| compound | system | method | remark | ε_∞,⊥ | high-frequency dielectric constant parallel to the c axis |
|---|---|---|---|---|---|
| wurtzite AlN containing 33.3 at.% yttrium relative to total cations | (0001) film at +3% biaxial strain, one quasi-random Al32Y16N48 cell | LDA | the same calculation in r2SCAN+rVV10 missed its lab check | 5.66 | 5.79 |
| wurtzite GaN containing 33.3 at.% indium relative to total cations | (0001) film at +2% biaxial strain, one quasi-random Ga32In16N48 cell | PBEsol | the same calculation in r2SCAN+rVV10 missed its lab check | 7.16 | 7.30 |
| Ca and Ta co-doped wurtzite GaN (8.33% and 4.17% of cation sites, respectively) | stress-free, one quasi-random Ga42Ca4Ta2N48 cell | HSE06 | the same calculation in r2SCAN+rVV10 missed its lab check | 5.23 | 5.37 |
| wurtzite AlN doped with Si (6.25% of cation sites), charge-compensated by cation vacancies (2.08% of cation sites) | (0001) film at +2% biaxial strain, one quasi-random Al44Si3N48 cell | r2SCAN+rVV10 | this method missed its lab check | 4.26 | 4.40 |
| wurtzite AlN with Mg on 25% of the cation sites and Sn on 25% of the cation sites | stress-free, one quasi-random Al24Mg12Sn12N48 cell | LDA | the same calculation in r2SCAN+rVV10 missed its lab check | 5.40 | 5.69 |
| wurtzite Al0.67Sc0.33N containing 8.33 at.% gallium relative to total cations | (0001) film at -2% biaxial strain, one quasi-random Al28Sc16Ga4N48 cell | r2SCAN+rVV10 | this method missed its lab check | 5.04 | 5.25 |
| wurtzite AlN with O on 6.25% of the anion sites and compensating vacancies on 2.08% of the cation sites | (0001) film at -1% biaxial strain, Al47N45O3 cell | r2SCAN+rVV10 | this method missed its lab check | 4.07 | 4.26 |
| Mg and Si co-doped wurtzite AlN (4.17% and 4.17% of cation sites, respectively) | stress-free, one quasi-random Al44Mg2Si2N48 cell | PBEsol | the same calculation in r2SCAN+rVV10 missed its lab check | 4.55 | 4.78 |
| Zn and Ti co-doped wurtzite AlN (8.33% and 8.33% of cation sites, respectively) | stress-free, one quasi-random Al40Zn4Ti4N48 cell | r2SCAN+rVV10 | this method missed its lab check | 4.70 | 5.10 |
| Mg and Hf co-doped wurtzite AlN (8.33% and 8.33% of cation sites, respectively) | (0001) film at +3% biaxial strain, one quasi-random Al40Mg4Hf4N48 cell | r2SCAN+rVV10 | this method missed its lab check | 4.56 | 4.80 |
| Ca and Hf co-doped wurtzite AlN (8.33% and 8.33% of cation sites, respectively) | (0001) film at 0% biaxial strain, one quasi-random Al40Ca4Hf4N48 cell | PBEsol | the same calculation in r2SCAN+rVV10 missed its lab check | 5.01 | 5.29 |
| wurtzite Ga0.75Sc0.25N containing 4.17 at.% lanthanum relative to total cations | stress-free, one quasi-random Ga34Sc12La2N48 cell | LDA | the same calculation in r2SCAN+rVV10 missed its lab check | 6.31 | 6.42 |
| wurtzite AlN with B on 16.7% of the cation sites | (0001) film at +1% biaxial strain, one quasi-random Al40B8N48 cell | r2SCAN+rVV10 | this method missed its lab check | 4.37 | 4.51 |
| Mg and Hf co-doped wurtzite AlN (16.7% and 16.7% of cation sites, respectively) | (0001) film at +1% biaxial strain, one quasi-random Al32Mg8Hf8N48 cell | r2SCAN | the same calculation in r2SCAN+rVV10 missed its lab check | 4.76 | 5.01 |
| wurtzite AlN containing 8.33 at.% lutetium relative to total cations | stress-free, one quasi-random Al44Lu4N48 cell | HSE06 | the same calculation in r2SCAN+rVV10 missed its lab check | 4.31 | 4.49 |
| wurtzite Al0.67Sc0.33N containing 8.33 at.% gallium relative to total cations | stress-free, one quasi-random Al28Sc16Ga4N48 cell | r2SCAN+rVV10 | this method missed its lab check | 5.06 | 5.30 |
| wurtzite ZnO with Be on 8.33% of the cation sites | (0001) film at -3% biaxial strain, one quasi-random Zn44Be4O48 cell | LDA | the same calculation in r2SCAN+rVV10 missed its lab check | 4.64 | 4.88 |
| wurtzite GaN with Sc on 4.17% of the cation sites | stress-free, one quasi-random Ga46Sc2N48 cell | LDA | the same calculation in r2SCAN+rVV10 missed its lab check | 5.72 | 5.89 |
| Ca and Hf co-doped wurtzite GaN (8.33% and 8.33% of cation sites, respectively) | stress-free, one quasi-random Ga40Ca4Hf4N48 cell | PBEsol | the same calculation in r2SCAN+rVV10 missed its lab check | 6.15 | 6.37 |
| Ca and Si co-doped wurtzite Al0.67Sc0.33N (4.17% and 4.17% of cation sites, respectively) | stress-free, one quasi-random Al28Sc16Si2Ca2N48 cell | r2SCAN | the same calculation in r2SCAN+rVV10 missed its lab check | 5.00 | 5.21 |
| Zn and W co-doped wurtzite GaN (25% and 8.33% of cation sites, respectively) | stress-free, one quasi-random Ga32Zn12W4N48 cell | HSE06 | the same calculation in r2SCAN+rVV10 missed its lab check | 5.65 | 5.83 |
| wurtzite GaN with Mg on 12.5% of the cation sites and Zr on 12.5% of the cation sites | stress-free, one quasi-random Ga36Mg6Zr6N48 cell | PBEsol | the same calculation in r2SCAN+rVV10 missed its lab check | 6.18 | 6.46 |
| Mg and Zr co-doped wurtzite AlN (8.33% and 8.33% of cation sites, respectively) | (0001) film at +2% biaxial strain, one quasi-random Al40Mg4Zr4N48 cell | PBEsol | the same calculation in r2SCAN+rVV10 missed its lab check | 5.03 | 5.32 |
| (C, O)-codoped wurtzite Al0.75Sc0.25N (2.08% and 2.08% of anion sites, respectively) | stress-free, one quasi-random Al36Sc12CN46O cell | HSE06 | the same calculation in r2SCAN+rVV10 missed its lab check | 4.61 | 4.89 |
| wurtzite AlN with Zn on 16.7% of the cation sites and Hf on 16.7% of the cation sites | (0001) film at -3% biaxial strain, one quasi-random Al32Zn8Hf8N48 cell | r2SCAN+rVV10 | this method missed its lab check | 5.07 | 5.31 |
| wurtzite AlN with Mg on 8.33% of the cation sites and Ti on 8.33% of the cation sites | (0001) film at +2% biaxial strain, one quasi-random Al40Mg4Ti4N48 cell | PBEsol | the same calculation in r2SCAN+rVV10 missed its lab check | 5.05 | 5.44 |
| wurtzite AlN containing 8.33 at.% gallium relative to total cations | stress-free, one quasi-random Al44Ga4N48 cell | HSE06 | the same calculation in r2SCAN+rVV10 missed its lab check | 4.20 | 4.38 |
| wurtzite Ga0.75Sc0.25N containing 12.5 at.% indium relative to total cations | stress-free, one quasi-random Ga30Sc12In6N48 cell | LDA | the same calculation in r2SCAN+rVV10 missed its lab check | 6.22 | 6.43 |
| Ca and Ti co-doped wurtzite GaN (16.7% and 16.7% of cation sites, respectively) | (0001) film at 0% biaxial strain, one quasi-random Ga32Ca8Ti8N48 cell | PBEsol | the same calculation in r2SCAN+rVV10 missed its lab check | 6.60 | 6.78 |
| wurtzite GaN with In on 8.33% of the cation sites | (0001) film at -2% biaxial strain, one quasi-random Ga44In4N48 cell | LDA | the same calculation in r2SCAN+rVV10 missed its lab check | 5.67 | 6.03 |
| wurtzite GaN with Ca on 25% of the cation sites and Ti on 25% of the cation sites | stress-free, one quasi-random Ga24Ca12Ti12N48 cell | LDA | the same calculation in r2SCAN+rVV10 missed its lab check | 6.64 | 6.72 |
| wurtzite AlN containing 83.3 at.% gallium relative to total cations | stress-free, one quasi-random Ga40Al8N48 cell | r2SCAN | the same calculation in r2SCAN+rVV10 missed its lab check | 5.14 | 5.30 |